Simulation summary

At the r²SCAN level, RaHg4F12 (Im-3m) shows a field gradient Vzz (Hg) of -6.97 ×10²¹ V/m², a field gradient's asymmetry (Hg) of 0.00, a quadrupole coupling size (Hg) of 65.2 MHz and a highest NQR line (Hg) of 32.6 MHz.

At the r²SCAN+SOC level, orthorhombic Ti2Fe3Si4 (Cmce) shows an orbital moments (spins along c, Ti) of 0.009 μB.

At the r²SCAN level, Cr4CoIr3 (I4/mmm) shows a field gradient Vzz (Cr) of -0.94 ×10²¹ V/m² and a field gradient's asymmetry (Co) of 0.38.

According to r²SCAN, TiTa2Ir9 (P4/mmm) has a field gradient Vzz (Ta) of -0.70 ×10²¹ V/m².

According to r²SCAN, the 193Ir Mössbauer spectrum of Ca3Ir2Ge2 (Pbcm) has a quadrupole splitting (Ir) of 5.71 mm/s, a field gradient Vzz (Ir) of 32.7 ×10²¹ V/m² and a field gradient's asymmetry (Ir) of 0.92.

According to r²SCAN, spinel ZnCo2S4 has a hole polaron mass of 3.8 m_e.

At the HSE level, Pd(Cu) in roterbärite (BiCuPdSe3) (remark: further charges may be stable) shows a transition level above valence band (+1/0) of 0.35 eV, a transition level below conduction band (+1/0) of 0.66 eV, a transition level above valence band (0/-1) of 0.49 eV and a transition level below conduction band (0/-1) of 0.51 eV.

At the r²SCAN+SOC level, Ti2V11 (R-3m) shows a magnetic anisotropy constant of 0.017 MJ/m³ and a magnetic anisotropy energy of 0.0050 meV per magnetic atom.

According to r²SCAN+rVV10, niobium phosphide (001) (I41md) on top of germanium monosulfide (001) (Pnma) has an interface dipole of 0.06 eV.

According to HSE, Mg(In) in stannite-type CuZn2InSe4 (remark: further charges may be stable) has a transition level above valence band (0/-1) of 0.06 eV and a transition level below conduction band (0/-1) of 1.37 eV.

According to r²SCAN+SOC, La2MnCuN (P4/mmm) has an orbital moments (spins along c, Mn) of -0.005 μB and an orbital moments (spins along a, Mn) of 0.003 μB.

According to r²SCAN with HSE06 band edges, S(N) in tetragonal Sr3BN3 (P4/mmm) (1c site at fractional coordinates (0.5, 0.5, 0), growth optimized for forming this defect) (remark: further charges may be stable) has a formation energy with Fermi level at valence band top (charge +1) of 0.05 eV.

According to r²SCAN with HSE06 band edges, Ga(In) in trigonal ordered CuIn0.5Ga0.5O2 (P-3m1) (in the growth limit that most favours this defect) (remark: Its formation energy is below zero at every Fermi level, so either the crystal takes up this defect in bulk, or a competing phase that would limit it isn't listed) has a formation energy with Fermi level at valence band top (charge 0) of -0.48 eV.

According to r²SCAN with HSE06 band edges, Sn(Te) in monoclinic TeSeO4 (Cc) (in the growth limit that most favours this defect) (remark: further charges may be stable) has a formation energy with Fermi level in mid gap of 1.15 eV.

According to r²SCAN, Sr2YAg (P4mm) has a magnetic moment of 0.0 μB/atom.

At the r²SCAN+SOC level, NaCr2MoF8 (C2/m) shows a magnetic anisotropy constant of 0.56 MJ/m³ and a magnetic anisotropy energy of 0.19 meV per magnetic atom.